Simulation summary

formula & symmetry & case & method & remark & result \\
\hline
ordered Ba$_{0.5}$Sr$_{0.5}$Mg & P4/mmm, #123 & - & vdW-DF3-opt2 & - & density of states within about 0.4 eV of the Fermi level 0.920 states/eV per atom; energy of mixing from BaMg and SrMg in the Pmma structure 5.827 meV/atom \\
Lu$_{6}$SeS$_{12}$ & R$\bar{3}$, #148 & - & MS1 & doubtful & density of states within about 0.4 eV of the Fermi level 0.105 states/eV per atom \\
Ca$_{2}$PtAuP$_{2}$ & Amm2, #38 & - & HSEsol & - & density of states within about 0.4 eV of the Fermi level 0.197 states/eV per atom \\
Si2GeC & C2/m & - & PBEsol & - & density of states within about 0.4 eV of the Fermi level 0.162 states/eV per atom; highest zone-centre vibration of the computed cell 728.2 cm⁻¹; energy of mixing from SiGe and SiC in the C2/m structure 112.5 meV/atom \\
Ba2HfTiRh2P4 & C222 & - & r2SCAN & - & density of states within about 0.4 eV of the Fermi level 0.410 states/eV per atom; highest zone-centre vibration of the computed cell 360.6 cm⁻¹; energy of mixing from BaTiRhP2 and BaHfRhP2 in the I-4m2 structure 6.420 meV/atom \\
La$_{2}$SbSe & C2/m, #12 & - & LDA & - & density of states within about 0.4 eV of the Fermi level 0.391 states/eV per atom \\
Ca3W2N6 & I4/mmm & -3.6% biaxial strain in the (001) plane & r2SCAN & - & density of states within about 0.4 eV of the Fermi level 0.090 states/eV per atom; energy relative to the unstrained cell 41.05 meV/atom; mean in-plane stress, positive in tension -13.64 GPa \\
NiAs-type NiTe & P6$_{3}$/mmc, #194 & - & HSE06 & - & density of states within about 0.4 eV of the Fermi level 0.468 states/eV per atom \\
Ti$_{5}$TaAl$_{2}$C$_{4}$ & P3m1, #156 & - & r²SCAN+SOC & - & density of states within about 0.4 eV of the Fermi level 0.310 states/eV per atom \\
Mg$_{6}$NiPtPd$_{4}$ & I4/mmm, #139 & uniaxial strain ε = +0.8% along [001] & r2SCAN & - & density of states within about 0.4 eV of the Fermi level 0.289 states/eV per atom; energy relative to the unstrained cell 0.188 meV/atom; uniaxial stress, positive in tension 0.517 GPa \\
Fe2Pd3Ag & P4/mmm & - & LDA & - & density of states within about 0.4 eV of the Fermi level 0.833 states/eV per atom; spin polarisation near the Fermi level -53.79 %; largest spin moment on one atom 2.889 μB \\
MoPt$_{3}$ & P6$_{3}$/mmc, #194 & - & r2SCAN & - & density of states within about 0.4 eV of the Fermi level 0.734 states/eV per atom \\
ZrNbSe4 & P2/m & - & HSE06 & - & density of states within about 0.4 eV of the Fermi level 0.355 states/eV per atom \\
La$_{3}$Y & Pm$\bar{3}$m, #221 & - & PBEsol & - & density of states within about 0.4 eV of the Fermi level 1.452 states/eV per atom; shear modulus (Hill average) 20.24 GPa; Young's modulus (Hill average) 50.21 GPa; highest zone-centre vibration of the computed cell 120.2 cm⁻¹; Poisson's ratio (Hill average) 0.240; longitudinal speed of sound in a polycrystal 3.077 km/s \\
Mn$_{2}$Mo & Fmmm, #69 & - & PBEsol & - & density of states within about 0.4 eV of the Fermi level 1.508 states/eV per atom; spin polarisation near the Fermi level 55.76 %; largest spin moment on one atom 1.330 μB \\
Nb$_{6}$Pt$_{3}$CuNi$_{2}$ & C2/m, #12 & 5 GPa & r²SCAN+SOC & - & density of states within about 0.4 eV of the Fermi level 0.631 states/eV per atom \\